First-principles data

| Formula | Symmetry | Case | Theory | Remark | Result |
|---|---|---|---|---|---|
| reaction H2* → 2 H* on Al-terminated Al3Ta(110) precovered with 3.6 N(CH3)2 per nm² | - | slab area 1.4 × 10⁻¹⁴ cm² per cell | RPBE//rev-vdW-DF2 | the saddle is mainly another motion than the bond's breaking; it binds differently on the clean surface | transition-state energy relative to that on the clean surface, both referenced to the gas phase -0.02 eV |
| clean MgO(100) slab | - | C atom (bonded to 3 F and C; C-F 1.32 to 1.37 Å, C-C 1.54 Å) of intact adsorbed hexafluoroacetylacetone (enol), θ = 0.71 nm⁻² | r²SCAN ΔSCF on r²SCAN+rVV10 geometries | its lab check passed, but had no case like this; at best metastable, as a reacted form is lower; a bond of the surface opens; less sure, as electrons probably drifted into a level that the hole pulls down | C 1s binding energy (referenced to the vacuum level of the adsorbate-free surface, calibrated to one measured line) 296.83 eV |
| gas-phase dissociative electron attachment e⁻ + ZrPh(OMe)3 → ZrPh(OMe)2 + OCH3⁻ | - | - | B2GP-PLYP-D3(BJ)//ωB97X-D3(BJ) | not checked against measurements | thermodynamic threshold (T = 0 K) 3.66 eV |
| bare TiN(100) | - | F atom (bonded to Ti of the surface) of the adsorbed product of the step WF6 → WF5* + F*, coverage 0.86 per nm² | r²SCAN+rVV10 | the program warned about the relaxation's electronic state; the product may have lower forms | F(adsorbate)-Ti(surface) bond distance 1.79 Å; height relative to the topmost heavy atom of the surface before adsorption 2.0 Å |
| Mo | Im-3m | Ru-Ru pair (Ru on Mo's site), 108-site supercell, 2.92 Å apart, on lattice sites 2.73 Å apart, sharing no host neighbours | DFT-r2SCAN | this method missed its lab check on indium's pairs in Cu and Ag | E$_{b}$ (positive if bound) 0.117 eV |
| glassy Al$_{3}$O$_{3}$N | - | one Kr atom | transition-state theory on r²SCAN on r²SCAN+rVV10 geometries | not checked against measurements; a learned potential made the glass; uncertain by an order of magnitude or more; a real film may be far more permeable; in some cells a lower path may be missing, or what the saddle joins is unconfirmed, or the top is approximate, as no saddle converged, or the gas only turns or shifts at the saddle, or one of the path's saddles is unconfirmed, so the barrier may be too low | dilute-gas permeability at 25 °C (log10 of the value in mol/(m s Pa), median of 5 cells) -133.8; dilute-gas permeability at 200 °C (log10 of the value in mol/(m s Pa), median of 5 cells) -89.8; dilute-gas permeability at 400 °C (log10 of the value in mol/(m s Pa), median of 5 cells) -67.4 |
| wurtzite gallium nitride | - | Mn–Li defect pair (MnGa–LiGa), charge -2, spin 2, about Cs symmetry, nucleus: Ga with 4 N at 1.93 to 1.96 Å, 3.23 Å from the atom with the most spin, mean of 2 alike | r²SCAN on HSE06 geometries | - | ⁶⁹Ga quadrupole coupling constant -6.86 MHz; spin density integrated over the atom's Voronoi cell 0.009 electrons |
| dititanium nitride | P4$_{2}$/mnm | Ga-for-N substitution (GaN) | DFT-r2SCAN | not checked against measurements | solution energy of Ga relative to bulk Ga and N$_{2}$ 6.77 eV |
| HfO2 | Pca21 | La on Hf's site next to Zr on Hf's site, charge 0, spin 1/2, about C1 symmetry | DFT-HSE06 | a lower, rearranged state exists; the electron may be partly the host's own | net unpaired spin on all hafnium atoms combined -0.02 electrons; net unpaired spin on all lanthanum atoms combined 0.03 electrons; net unpaired spin on all oxygen atoms combined 0.99 electrons; net unpaired spin on all zirconium atoms combined 0.00 electrons |
| atomic N adsorbed on β-Si3N4(0001) with 6.0 Si-H and 6.0 NH per nm² | - | coverage 0.67 per nm², reacted: NH (with H from the surface, on Si) | HSE06-D3//r²SCAN+rVV10 | not checked against measurements; other products may be lower | ΔE$_{ads}$, reactive, from the gas phase (exothermic < 0) -3.93 eV |
| amorphous oxide with a metal composition of In:Ga:Zn = 5:1:6 | - | O atom (bonded to 2 In and 2 Zn; 3.13 Å from the defect) at interstitial H (charge +1; as a hydroxyl; nearest metals In at 2.6 Å, In at 2.7 Å, In at 2.7 Å, Zn at 2.9 Å and Ga at 2.9 Å) | HSE06 on r²SCAN geometries | such values missed their lab check; a learned potential made the glass; includes a lasting rearrangement of the glass; the sign means little, as η is near 1 | C_Q(¹⁷O) -2.63 MHz |
| wurtzite aluminum nitride | - | vacancy–Y defect pair (VAl–YAl), charge -2, spin 1/2, about Cs symmetry, nucleus: N with 4 Al at 1.88 to 1.91 Å, 2.88 Å from the atom with the most spin, mean of 2 alike | r²SCAN on HSE06 geometries | in a test radical the isotropic part was over 25% off the all-electron value | isotropic hyperfine parameter A$_{iso}$ of ¹⁴N 4.25 MHz; nitrogen-14 anisotropic hyperfine parameter (A∥ − a)/2 1.87 MHz |
| vapor-phase conversion of RhCl(PF3)2 and SiH2I2 into RhI(PF3)2 and SiH2ClI by exchange of ligands | - | - | PBE0-D3(BJ)//ωB97X-D3(BJ) | not checked against measurements; the saddle lies below the separated products | ΔH‡ (298 K, singlet path, vs. separated reactants) -67.4 kJ mol⁻¹ |
| clean GaAs(110) | - | reaction H2S(g) → SH* + H* (dissociative adsorption; SH goes to the Ga atom and H to the As atom) at two top atoms that face each other across a trough (bare Ga and bare As), 1.35 nm² cell | HSE06-D3(BJ)//r²SCAN+rVV10 | not checked against measurements | binding energy before reaction (negative if bound) -0.96 eV; energy of reaction, from isolated reactants to product -0.76 eV |
| Ta$_{5}$N$_{6}$ | P6$_{3}$/mcm | F interstitial (F$_{\mathrm{i}}$), ground-state configuration, F adjacent to 6 N and 2 Ta | DFT-r2SCAN | the real crystal is probably full of vacancies, unlike this ideal one | net Bader charge of fluorine -0.74 e; volume of the F atom's Bader basin 8.8 Å3 |
| molybdenum disilicide | I4/mmm | isolated 2.94 nm thick (110) slab, slab of 13 atomic layers, ordered F adlayer (5.6 atoms/nm²) on the top surface, 300 K, transport along [1$\bar{1}$$\bar{1}$] | DFT-r2SCAN | not checked against measurements | ballistic conductance per unit width for a Fermi level shift of -0.2 eV 8.58 G₀/nm; ballistic conductance per unit width for a Fermi level shift of -0.1 eV 7.12 G₀/nm; ballistic conductance per unit width for a Fermi level shift of +0.1 eV 7.81 G₀/nm; ballistic conductance per unit width for a Fermi level shift of +0.2 eV 7.31 G₀/nm |
| amorphous AlOF | - | ligand transfer F* + Ga(CH3)3 → CH3* + GaF(CH3)2, which hands CH3 to a top Al atom (originally bonded to 4 F and 2 O), 1.39 nm² cell | HSE06-D3(BJ)//r²SCAN+rVV10 | r2SCAN+rVV10 missed its lab check on barriers; a higher saddle may lie on the way; a lower path may exist; a more strongly bound state lies off this path; one site of one small amorphous model; the barrier may be largely the molecule's release from another site; the ligand ends on another atom; the starting site has a lower form | max_(i<j) (E$_{j}$ − E$_{i}$) along the reaction path, including desorption 1.79 eV |
| Ta$_{4}$N$_{5}$ | I4/m | Nb hopping between interstitial positions | RPBE on r²SCAN geometries | not checked against measurements | migration energy along [001] 4.94 eV; upper bound on the migration barrier for three-dimensional diffusion 5.01 eV; transition-state solution energy of Nb, highest saddle, vs. elemental bulk Nb 5.71 eV |
| BaF$_{2}$(111) | - | reaction Ba(NMe2)* + F* → Ba vacancy + BaF(NMe2)(g) at a top Ba atom (originally bonded to 7 F), periodic surface cell, 1.48 nm² in area | r²SCAN+rVV10 | not checked against measurements | etch product desorption energy 5.47 eV |
| Ru$_{2}$Al$_{3}$ | I4/mmm | Li diffusing by the vacancy mechanism, replacing ruthenium, with a ruthenium-site vacancy as its partner | DFT-r2SCAN | not checked against measurements | solute–vacancy binding energy (positive = attractive) 0.44 eV |
| ruthenium monosilicide | Pm$\bar{3}$m | In impurity, rich limits from the elemental reference phases or the onset of spontaneous vacancy formation, neglecting secondary compound phases | optB86b-vdW on r²SCAN geometries | the same calculation in r2SCAN missed its lab check | Ru-rich equilibrium activation enthalpy of diffusion via V_Si, with its most stable site as the zero of energy 1.98 eV; equilibrium activation energy Q for diffusion via Si vacancies in the Si-rich limit, measured from its lowest-energy site 2.58 eV |
| cubic boron arsenide | - | Ti-for-B substitution (TiB), net spin moment: 0 μB for charge +1, 1 μB for charge 0, metastable defect configuration for charge +1 | HSE06 + one-dimensional multiphonon theory | other routes probably dominate; such values missed their lab check badly, and real capture can be far faster | direct multiphonon hole capture cross-section at room temperature, charge state 0 9.7e-24 cm²; direct multiphonon hole capture cross-section at 150 K, charge state 0 2.3e-24 cm²; direct multiphonon hole capture cross-section at 450 K, charge state 0 3.4e-23 cm²; hole trapping coefficient at room temperature via direct multiphonon emission, trap charge state 0 prior to capture 1.6e-16 cm³/s; activation energy of the hole capture cross section near 300 K for charge state 0 0.07 eV |
| fluorinated α-Al2O3(0001), with 15.3 F per nm² | - | ligand transfer F* + BI3 → I* + BFI2, which hands I to a top Al atom (originally bonded to 3 O and 3 F), 1.37 nm² cell | transition-state theory on HSE06-D3(BJ)//r²SCAN+rVV10 | r2SCAN+rVV10 missed its lab check on barriers; a surface atom is also pulled from its site | common logarithm of the reaction frequency per free site in s⁻¹ at 150 °C, gas supplied at 1 Torr -26.7; common logarithm of the reaction frequency per free site in s⁻¹ at 250 °C, gas supplied at 1 Torr -21.4; common logarithm of the reaction frequency per free site in s⁻¹ at 350 °C, gas supplied at 1 Torr -17.8; log10 of the unimolecular rate constant in s⁻¹ at 150 °C, adsorbed state to transition state -21.2; log10 of the unimolecular rate constant in s⁻¹ at 250 °C, adsorbed state to transition state -14.7; log10 of the unimolecular rate constant in s⁻¹ at 350 °C, adsorbed state to transition state -10.3 |
| aqueous-phase Si–N bond scission in the SiCN cluster model Si(CH$_{3}$)$_{2}$(NH$_{2}$)-NHSiH$_{3}$ by HF in the presence of H$_{3}$PO$_{4}$ | - | explicit solvation by 3 extra waters, 1 molar etchant in preassociated form, associative channel | ωB97M-V/SMD//B3LYP-D4 | this method missed its lab check | reactant-complex free energy at 25 °C, referenced to the free reactants -25.4 kJ mol⁻¹; free energy of TS1 (Si–F formation with H transfer) relative to the isolated reactants at 25 °C 3.8 kJ mol⁻¹; G$_{rel}$ of the 1st intermediate (adduct, T = 25 °C, referenced to separated reactants) -22.0 kJ mol⁻¹; ΔG(separated reactants → adduct Int2) at 25 °C -44.9 kJ mol⁻¹; ΔG(separated reactants → product complex) at 25 °C -52.2 kJ mol⁻¹ |